TiCuAu (I4mm, #107) / DFT (r2SCAN) / unscreened Drude ħω_p: 2.55 eV / minimum Drude plasma frequency over polarization directions: 1.67 eV / first (lowest) plasmon energy: 11.90 eV / solar absorptivity of the opaque material: 48 % / T$_{lum}$ (film thickness 10 nm): 26 % / width of the energy range where the principal components of Re ε differ in sign: 0.02 eV
La$_2$Ru$_4$IrB$_4$ (Fmmm, #69) / DFT (r2SCAN) / unscreened Drude ħω_p: 3.27 eV / minimum Drude plasma frequency over polarization directions: 2.83 eV / first (lowest) plasmon energy: 14.44 eV / solar absorptivity of the opaque material: 47 % / T$_{lum}$ (film thickness 10 nm): 29 % / width of the energy range where the principal components of Re ε differ in sign: 0.00 eV
Mg$_2$Pt$_9$Cu (P4/mmm, #123) / DFT (r2SCAN) / unscreened Drude ħω_p: 5.67 eV / minimum Drude plasma frequency over polarization directions: 5.33 eV / first (lowest) plasmon energy: 21.13 eV / Q$_{LSP}$ (−ε′/ε″) at 633 nm: 0.73 / solar absorptivity of the opaque material: 27 % / T$_{lum}$ (film thickness 10 nm): 21 %
Hf2Co2Al (Immm) / DFT (r2SCAN) / unscreened Drude ħω_p: 3.67 eV / minimum Drude plasma frequency over polarization directions: 2.56 eV / first (lowest) plasmon energy: 17.58 eV / Q$_{LSP}$ (−ε′/ε″) at 633 nm: 0.01 / solar absorptivity of the opaque material: 42 % / T$_{lum}$ (film thickness 10 nm): 22 %
TaPd$_9$Al$_2$ (P4/mmm, #123) / DFT (r2SCAN) / unscreened Drude ħω_p: 3.17 eV / minimum Drude plasma frequency over polarization directions: 2.73 eV / solar absorptivity of the opaque material: 40 % / T$_{lum}$ (film thickness 10 nm): 12 % / width of the energy range where the principal components of Re ε differ in sign: 0.00 eV / average interband ε₂ between 800 and 2500 nm: 31
BaPtGa$_3$ (Cmcm, #63) / DFT (r2SCAN) / unscreened Drude ħω_p: 3.97 eV / minimum Drude plasma frequency over polarization directions: 3.37 eV / first (lowest) plasmon energy: 11.82 eV / Q$_{LSP}$ (−ε′/ε″) at 633 nm: 0.52 / solar absorptivity of the opaque material: 38 % / T$_{lum}$ (film thickness 10 nm): 31 %
ScPd6As (P4/mmm) / DFT (r2SCAN) / unscreened Drude ħω_p: 3.44 eV / minimum Drude plasma frequency over polarization directions: 3.37 eV / solar absorptivity of the opaque material: 42 % / T$_{lum}$ (film thickness 10 nm): 15 % / width of the energy range where the principal components of Re ε differ in sign: 0.00 eV / average interband ε₂ between 800 and 2500 nm: 36
Ta3Ru (P4/mmm) / DFT (r2SCAN) / unscreened Drude ħω_p: 5.43 eV / minimum Drude plasma frequency over polarization directions: 4.36 eV / first (lowest) plasmon energy: 22.61 eV / Q$_{LSP}$ (−ε′/ε″) at 633 nm: 0.06 / solar absorptivity of the opaque material: 38 % / T$_{lum}$ (film thickness 10 nm): 20 %
Ta3Nb3Pd2 (C2/m) / DFT (r2SCAN) / unscreened Drude ħω_p: 4.29 eV / minimum Drude plasma frequency over polarization directions: 4.02 eV / first (lowest) plasmon energy: 20.57 eV / Q$_{LSP}$ (−ε′/ε″) at 633 nm: 0.29 / solar absorptivity of the opaque material: 34 % / T$_{lum}$ (film thickness 10 nm): 16 %
LaSn$_2$ (Cmmm, #65) / DFT (r2SCAN) / unscreened Drude ħω_p: 4.14 eV / minimum Drude plasma frequency over polarization directions: 3.34 eV / first (lowest) plasmon energy: 13.23 eV / Q$_{LSP}$ (−ε′/ε″) at 633 nm: 0.20 / solar absorptivity of the opaque material: 40 % / T$_{lum}$ (film thickness 10 nm): 28 %
Y$_2$Pt$_5$Zn$_5$ (Pmmm, #47) / DFT (r2SCAN) / unscreened Drude ħω_p: 5.11 eV / minimum Drude plasma frequency over polarization directions: 4.12 eV / first (lowest) plasmon energy: 12.63 eV / Q$_{LSP}$ (−ε′/ε″) at 633 nm: 0.77 / solar absorptivity of the opaque material: 34 % / T$_{lum}$ (film thickness 10 nm): 38 %
Ru$_2$Rh (Cmcm, #63) / DFT (r2SCAN) / unscreened Drude ħω_p: 6.75 eV / minimum Drude plasma frequency over polarization directions: 4.92 eV / first (lowest) plasmon energy: 10.10 eV / Q$_{LSP}$ (−ε′/ε″) at 633 nm: 0.19 / solar absorptivity of the opaque material: 25 % / T$_{lum}$ (film thickness 10 nm): 6 %
LaAu$_4$Ga (Cmcm, #63) / DFT (r2SCAN) / unscreened Drude ħω_p: 4.60 eV / minimum Drude plasma frequency over polarization directions: 3.50 eV / first (lowest) plasmon energy: 11.74 eV / Q$_{LSP}$ (−ε′/ε″) at 633 nm: 0.77 / solar absorptivity of the opaque material: 33 % / T$_{lum}$ (film thickness 10 nm): 33 %
CaLaAgSn (F$\bar{4}$3m, #216) / DFT (r2SCAN) / unscreened Drude ħω_p: 3.02 eV / first (lowest) plasmon energy: 11.16 eV / solar absorptivity of the opaque material: 48 % / T$_{lum}$ (film thickness 10 nm): 21 % / average interband ε₂ between 800 and 2500 nm: 18
BaAg2Sn2 (C2/m) / DFT (r2SCAN) / unscreened Drude ħω_p: 5.14 eV / minimum Drude plasma frequency over polarization directions: 4.64 eV / first (lowest) plasmon energy: 10.11 eV / solar absorptivity of the opaque material: 47 % / T$_{lum}$ (film thickness 10 nm): 33 % / width of the energy range where the principal components of Re ε differ in sign: 0.00 eV
ZrTaPd14 (P4/mmm) / DFT (r2SCAN) / unscreened Drude ħω_p: 4.17 eV / minimum Drude plasma frequency over polarization directions: 3.56 eV / first (lowest) plasmon energy: 8.63 eV / Q$_{LSP}$ (−ε′/ε″) at 633 nm: 0.03 / solar absorptivity of the opaque material: 38 % / T$_{lum}$ (film thickness 10 nm): 15 %
Sr$_2$La$_4$P$_3$O$_2$ (I4/mmm, #139) / r2SCAN+rVV10 / unscreened Drude ħω_p: 2.53 eV / minimum Drude plasma frequency over polarization directions: 0.25 eV / first (lowest) plasmon energy: 12.12 eV / solar absorptivity of the opaque material: 65 % / T$_{lum}$ (film thickness 10 nm): 62 % / width of the energy range where the principal components of Re ε differ in sign: 0.09 eV
Sc$_4$AlC$_2$Bi (P$\bar{6}$m2, #187) / DFT (r2SCAN) / unscreened Drude ħω_p: 4.27 eV / minimum Drude plasma frequency over polarization directions: 0.54 eV / first (lowest) plasmon energy: 13.83 eV / Q$_{LSP}$ (−ε′/ε″) at 633 nm: 0.00 / solar absorptivity of the opaque material: 47 % / T$_{lum}$ (film thickness 10 nm): 37 %
BaPtAuSn$_2$ (P4/nmm, #129) / DFT (r2SCAN) / unscreened Drude ħω_p: 4.71 eV / minimum Drude plasma frequency over polarization directions: 3.76 eV / first (lowest) plasmon energy: 11.16 eV / Q$_{LSP}$ (−ε′/ε″) at 633 nm: 0.61 / solar absorptivity of the opaque material: 39 % / T$_{lum}$ (film thickness 10 nm): 34 %
CuSnP$_2$ (I$\bar{4}$2d, #122) / DFT (r2SCAN) / unscreened Drude ħω_p: 4.40 eV / minimum Drude plasma frequency over polarization directions: 4.29 eV / first (lowest) plasmon energy: 1.79 eV / transparency window width above the plasmon energy: 0.00 eV / solar absorptivity of the opaque material: 53 % / T$_{lum}$ (film thickness 10 nm): 61 %
Mg$_4$PtAu$_2$ (R$\bar{3}$m, #166) / DFT (r2SCAN) / unscreened Drude ħω_p: 5.48 eV / minimum Drude plasma frequency over polarization directions: 4.57 eV / first (lowest) plasmon energy: 9.14 eV / Q$_{LSP}$ (−ε′/ε″) at 633 nm: 0.58 / solar absorptivity of the opaque material: 31 % / T$_{lum}$ (film thickness 10 nm): 22 %
Mg$_3$Ru$_2$PtSn$_3$ (P$\bar{6}$2m, #189) / DFT (r2SCAN) / unscreened Drude ħω_p: 3.62 eV / minimum Drude plasma frequency over polarization directions: 3.27 eV / first (lowest) plasmon energy: 16.45 eV / solar absorptivity of the opaque material: 47 % / T$_{lum}$ (film thickness 10 nm): 33 % / width of the energy range where the principal components of Re ε differ in sign: 0.00 eV
Y$_3$Cu$_2$Zn$_9$ (Immm, #71) / DFT (r2SCAN) / unscreened Drude ħω_p: 3.92 eV / minimum Drude plasma frequency over polarization directions: 3.52 eV / first (lowest) plasmon energy: 13.39 eV / Q$_{LSP}$ (−ε′/ε″) at 633 nm: 0.64 / solar absorptivity of the opaque material: 34 % / T$_{lum}$ (film thickness 10 nm): 29 %
Sm$_2$NiGa$_9$Ge$_2$ (P4/nmm, #129) / DFT (r2SCAN) / unscreened Drude ħω_p: 3.10 eV / minimum Drude plasma frequency over polarization directions: 2.10 eV / first (lowest) plasmon energy: 14.74 eV / Q$_{LSP}$ (−ε′/ε″) at 633 nm: 0.14 / solar absorptivity of the opaque material: 35 % / T$_{lum}$ (film thickness 10 nm): 14 %